When the reaction NH3(g) → NH2* + H* (dissociative adsorption; NH2 goes to the In atom and H to the N atom) at two top atoms that face each other across a trough (bare In and bare N) on clean InN(10-10) (1.61 nm² cell) is calculated with r2SCAN+rVV10, the N-In distance at the transition state (a bond that the reaction forms) is 2.20 Å, the H-N distance at the transition state (a bond that the reaction forms) is 1.32 Å, the N-H distance at the transition state (a bond that the reaction breaks) is 1.29 Å and the lower bound on the transition state's imaginary frequency is 1101 cm-1.